DFT results

We ran r2SCAN+rVV10 on the reaction Al* + WF6(g) → [1 W in Al's place, with 3 F adsorbed]* + AlF3(g) at a top Al atom (originally bonded to 3 O) on clean α-Al2O3(0001) (lateral cell area of 1.37 nm²) (remark: not checked against measurements; the new atom lies far from the old one's site) and found that its reaction energy for the conversion step is -3.79 eV.
When the reaction Hf* + 2 GaCl3(g) → [2 Ga in Hf's place, with 2 Cl adsorbed]* + HfCl4(g) at a top Hf atom (originally bonded to 6 O) on clean (-111) facet of m-HfO2 (lateral cell area of 1.31 nm²) is calculated with RPBE//r2SCAN+rVV10 (remark: not checked against measurements), the reaction energy for the conversion step is 0.27 eV.
We ran r2SCAN+rVV10 on the reaction Zr* + TaF5(g) → [1 Ta in Zr's place, with 1 F adsorbed]* + ZrF4(g) at a top Zr atom (originally bonded to 6 O) on clean (-111) facet of m-ZrO2 (lateral cell area of 1.33 nm²) (remark: not checked against measurements) and found that its reaction energy for the conversion step is -0.67 eV.
When the reaction Mg* + In(CH3)3(g) → [1 In in Mg's place, with 1 CH3 adsorbed]* + Mg(CH3)2(g) at a top Mg atom (originally bonded to 5 O) on unpassivated MgO(100) surface (lateral cell area of 1.41 nm²) is calculated with ωB97M-V//r2SCAN+rVV10 (remark: not checked against measurements), the reaction energy for the conversion step is 2.21 eV.
When the reaction Fe* + NbF5(g) → [1 Nb in Fe's place, with 2 F adsorbed]* + FeF3(g) at a top Fe atom (originally bonded to 5 O) on bare α-Fe2O3(01-12) (1.35 nm² cell) is calculated with RPBE//r2SCAN+rVV10 (remark: not checked against measurements), the reaction energy for the conversion step is 0.81 eV.
We ran rev-vdW-DF2//r2SCAN+rVV10 on the reaction Ga* + SiBr4(g) → [1 Si in Ga's place, with 1 Br adsorbed]* + GaBr3(g) at a top Ga atom (originally bonded to 3 O) on bare β-Ga2O3(010) (1.37 nm² cell) (remark: not checked against measurements; the surface is metastable, as it has a lower form) and found that its reaction energy for the conversion step is -3.76 eV.
When the reaction Zn* + ZrCl4(g) → [1 Zr in Zn's place, with 2 Cl adsorbed]* + ZnCl2(g) at a top Zn atom (originally bonded to 3 O) on bare wurtzite ZnO(10-10) (1.34 nm² cell) is calculated with RPBE//r2SCAN+rVV10 (remark: not checked against measurements), the reaction energy for the conversion step is -2.15 eV.
We ran r2SCAN+rVV10 on the reaction Y* + BF3(g) → [1 B in Y's place]* + YF3(g) at a top Y atom (originally bonded to 5 O) on clean bixbyite Y2O3(111) (lateral cell area of 1.94 nm²) (remark: not checked against measurements) and found that its reaction energy for the conversion step is 2.57 eV.
When the reaction Ni* + BF3(g) → [1 B in Ni's place, with 1 F adsorbed]* + NiF2(g) at a top Ni atom (originally bonded to 5 O) on bare NiO(100) (1.38 nm² cell) is calculated with r2SCAN+rVV10 (remark: not checked against measurements), the reaction energy for the conversion step is 3.15 eV.
We ran HSE06-D3(BJ)//r2SCAN+rVV10 on the reaction Si* + 2 BCl3(g) → [2 B in Si's place, with 2 Cl adsorbed]* + SiCl4(g) at a top Si atom (originally bonded to 4 O) on amorphous SiO2 (1.4 free OH per nm²) (lateral cell area of 1.45 nm²) (remark: not checked against measurements; a state may be metastable; one patch of a glass that a learned potential made; the site is in a strained three-membered ring; the surface is metastable, as it has a lower form) and found that its reaction energy for the conversion step is -3.27 eV.
We ran RPBE//r2SCAN+rVV10 on the reaction Ca* + WF6(g) → [1 W in Ca's place, with 4 F adsorbed]* + CaF2(g) at a top Ca atom (originally bonded to 5 O) on unpassivated CaO(100) surface (lateral cell area of 1.37 nm²) (remark: not checked against measurements) and found that its reaction energy for the conversion step is -4.06 eV.
We ran rev-vdW-DF2//r2SCAN+rVV10 on the reaction Cu* + AlCl3(g) → [1 Al in Cu's place, with 1 Cl adsorbed]* + CuCl2(g) at a top Cu atom (originally bonded to 3 O) on unpassivated CuO(111) surface (lateral cell area of 1.39 nm²) (remark: not checked against measurements; a lower magnetic state may exist; its electronic state is in doubt; r2SCAN+rVV10 distorts this crystal's cell) and found that its reaction energy for the conversion step is -0.39 eV.
When the reaction In* + Al(C2H5)3(g) → [1 Al in In's place]* + In(C2H5)3(g) at a top In atom (originally bonded to 5 O) on clean bixbyite In2O3(111) (lateral cell area of 1.78 nm²) is calculated with RPBE//r2SCAN+rVV10 (remark: not checked against measurements), the reaction energy for the conversion step is -1.84 eV.